DFT results

1. barium strontium zinc telluride (BaSrZnTe3) (space group No. 62): r²SCAN+rVV10 effective mass of electrons 0.41 m₀
2. barium palladium phosphide (BaPdP) (space group No. 14): r²SCAN+rVV10 effective mass of electrons 0.95 m₀
3. sodium tetrahydroxocuprate (space group No. 33): DFT (r2SCAN) effective mass of electrons 13.00 m₀
4. Tl(NO3)3·3H2O (space group No. 148): r²SCAN+rVV10 effective mass of electrons 1.30 m₀
5. C19H13BrO2 (space group P21): r²SCAN+rVV10 effective mass of electrons 4.40 m₀
6. radium plutonium tin oxide (Ra2PuSnO6) (space group No. 225): DFT (r2SCAN) effective mass of electrons 3.40 m₀
7. copper indium gallium telluride (Cu2InGaTe4) (space group No. 82): r²SCAN+rVV10 effective mass of electrons 0.08 m₀
8. strontium tungsten oxide (Sr2WO5) (space group No. 63): DFT (r2SCAN) effective mass of electrons 2.30 m₀
9. C3H7NNiO7 (space group No. 19): r²SCAN+U+rVV10 effective mass of electrons 11.00 m₀
10. CdPoI (space group C2/m): r²SCAN+rVV10 effective mass of electrons 0.23 m₀
11. barium manganese hafnium oxide (Ba3Mn2HfO9) (space group No. 194): r²SCAN+U effective mass of electrons 38.00 m₀
12. potassium lanthanum plutonium oxide (K4La3PuO8) (space group No. 166): DFT (r2SCAN) effective mass of electrons 8.00 m₀
13. cesium vanadium bromide (Cs2VBr5) (space group No. 107): r²SCAN+U+rVV10 effective mass of electrons 22.00 m₀
14. sodium aluminum chromium sulfide (Na3AlCr2S6) (space group No. 12): DFT (r2SCAN) effective mass of electrons 1.50 m₀
15. Cl12LuRb4Sb (space group No. 123): r²SCAN+rVV10 effective mass of electrons 1.70 m₀
16. C6H14O9 (space group No. 15): r²SCAN+rVV10 effective mass of electrons 6.00 m₀
17. KRbS2SeSi (space group No. 12): r²SCAN+rVV10 effective mass of electrons 0.93 m₀
18. C14H14Cl2CoN4 (space group No. 4): r²SCAN+rVV10 effective mass of electrons 22.00 m₀
19. RaPdPoO6 (space group P312): DFT (r2SCAN) effective mass of electrons 1.20 m₀
20. P3RhSi3 (space group No. 1): DFT (r2SCAN) effective mass of electrons 0.40 m₀
21. Cl6HNiRb2 (space group No. 12): r²SCAN+U+rVV10 effective mass of electrons 9.70 m₀
22. rubidium magnesium manganese chloride (RbMgMnCl6) (space group No. 5): r²SCAN+U+rVV10 effective mass of electrons 9.70 m₀
23. La2Ti2SiO9 (space group C2/m): DFT (r2SCAN) effective mass of electrons 2.50 m₀
24. silver manganese fluoride (Ag2MnF8) (space group No. 12): r²SCAN+U effective mass of electrons 9.80 m₀
25. barium indium phosphide (BaIn2P2) (space group No. 166): r²SCAN+rVV10 effective mass of electrons 0.21 m₀
26. Ge2SiSe4 (space group P21/c): r²SCAN+rVV10 effective mass of electrons 0.59 m₀
27. B2MgO6Zr (space group No. 148): DFT (r2SCAN) effective mass of electrons 3.00 m₀
28. C4H6EuN3O7 (space group P3221): r²SCAN+rVV10 effective mass of electrons 37.00 m₀
29. cubic potassium hexafluoroantimonate(V): DFT (r2SCAN) effective mass of electrons 0.93 m₀
30. Rb2MgSnF6 (space group Fm-3m): DFT (r2SCAN) effective mass of electrons 1.40 m₀
31. Rb4CrSe4 (space group P42/nmc): r²SCAN+rVV10 effective mass of electrons 3.00 m₀
32. Tl2PtI4Br2 (space group C2/m): r²SCAN+rVV10 effective mass of electrons 0.47 m₀